| Crystal | Symmetry | Theory | Result |
|---|---|---|---|
| C14H15ClN2OPd | P-1 | HSE | calculated direct band gap 3.58 eV; calculated Eg^SOC 3.56 eV |
| AgCa₃Ga₃Ge₂ | P6̄2m | r²SCAN | wavelength at the reflectance minimum 400 nm; reflectance R(λ_dip) 51 % |
| Ni2RuPtAl4 | R-3m | r²SCAN | plasma frequency 5.05 eV; r.m.s. Fermi speed 4.37 ×10⁵ m/s; ρλ 11.2 ×10⁻¹⁶ Ω m²; minimum plasma energy ħω_p 4.71 eV; largest principal value of ωp 5.21 eV; best-axis ρλ 10.1 ×10⁻¹⁶ Ω m² |
| Ge₄La₂Rh₃Ti | P4̄m2 | r²SCAN | occupation n_5d per La atom 2.1; centroid of the occupied La 5d PDOS (EF = 0) -2.55 eV; occupation n_4f per La atom 0.2; centroid of the occupied La 4f PDOS (EF = 0) -1.61 eV; occupation n_3d per Ti atom 2.8; centroid of the occupied Ti 3d PDOS (EF = 0) -1.55 eV |
| Au₃Co₄O₁₂Y | Im3̄ | HSE | calculated band gap 2.80 eV |
| Ba2In6Sn | P-3m1 | r²SCAN | interband imaginary permittivity ε″ at 3 eV 14; interband imaginary permittivity ε″ at 5 eV 3.4 |
| caesium thorate | C2/m | r²SCAN | occupation n_5p per Cs atom 5.9; occupied Cs 5p band centre relative to the VBM -7.77 eV; occupation n_6d per Th atom 1.5; occupied Th 6d band centre relative to the VBM -1.82 eV; occupation n_5f per Th atom 0.7; occupied Th 5f band centre relative to the VBM -0.83 eV |
| AsHNa₂Sr | P4/mmm | r²SCAN | VB1–VB2 splitting 0.00 eV |
| Er5Pt3 | P63/mcm | r²SCAN | CIELAB lightness L* 80; color coordinate a* 1; CIE 1976 b* coordinate 3; C*ab 3 |
| CaTeO3·H2O | P21/c | r²SCAN+rVV10 | mean Bader charge on calcium atoms 1.65 e; mean Bader charge on hydrogen atoms 0.63 e; mean Bader charge on tellurium atoms 2.30 e; mean Bader charge on oxygen atoms -1.30 e |
| In₉Sc₂Sr | P4/mmm | r²SCAN | heat of formation -0.38 eV/atom |
| Sr₂CmNbO₆ | P2₁/c | r²SCAN | valence-band separation Ev1 − Ev2 within the VBM spin channel 0.00 eV |
| Mn2V3Te8 | C2/m | r²SCAN+rVV10 | absolute value of the spin moment μS at the Mn site (SOC included) 4.04 μB; absolute value of the spin moment μS at the Te site (SOC included) 0.16 μB; net spin moment μS from a spin-orbit calculation 13.58 μB per formula unit |
| Ba₄CaO₁₂Sb₃ | Im3̄m | r²SCAN | mean Bader charge on barium atoms 1.60 e; mean Bader charge on calcium atoms 1.57 e; mean Bader charge on antimony atoms 2.80 e; mean Bader charge on oxygen atoms -1.36 e |
| BrFRa | P4/nmm | r²SCAN+rVV10 | formation energy relative to the convex hull 0.0 meV per atom; cohesive energy (E_coh) 4.75 eV/atom; crystallographic density Dx 6.67 g/cm3; DFT+SOC formation energy -3.397 eV/atom |
| Ni₂PtSe₄ | Fd3̄m | r²SCAN | interband imaginary permittivity ε″ at 3 eV 11; interband imaginary permittivity ε″ at 5 eV 4.2 |
| C₁₄H₁₄CdCl₂N₂O | P1̄ | r²SCAN+rVV10 | heat of formation -0.19 eV/atom |
| Al₂Si₂Y₃ | Immm | r²SCAN | average Bader volume per Y atom 17.3 Å3; average Bader volume per Al atom 15.9 Å3; average Bader volume per Si atom 33.8 Å3 |
| Br₆InTlZr | P3̄1c | r²SCAN+rVV10 | formation energy relative to the convex hull 61 meV per atom; cohesive energy (E_coh) 3.45 eV/atom; crystallographic density Dx 4.58 g/cm3; DFT+SOC formation energy -1.219 eV/atom |
| AsSbSnZn | R3m | r²SCAN+rVV10 shifted to the HSE06 gap | calculated absorption edge offset above Eg 0.32 eV; direct-transition absorption onset at α = 10 × 10⁴ cm⁻¹ 1.68 eV; absorption coefficient at 589 nm from direct transitions 35 per μm; limiting efficiency of a 0.5-micrometre-thick solar cell based on the direct absorption spectrum 8.5 % |
| MgCu4P3 | P4/mmm | r²SCAN | average Bader volume per Mg atom 6.2 Å3; average Bader volume per Cu atom 12.4 Å3; average Bader volume per P atom 19.0 Å3 |
| PdS₃Si | C2/m | r²SCAN+rVV10 | n-type DOS effective mass 1.4 m_e; effective density of states in the conduction band at 300 K 4.1e+19 cm^-3; gap to the next-higher conduction band 0.27 eV; valence-band hole effective mass 2.2 m_e; hole density-of-states effective mass 3.0 m_e; 300 K effective density of valence-band states NV 1.3e+20 cm^-3 |
| Pd₆Sc₅Zr | Immm | r²SCAN | mean atomic volume 18.1 A^3/atom |
| CuLa₂S₆Sb | P2₁/c | r²SCAN | heat of formation -1.35 eV/atom |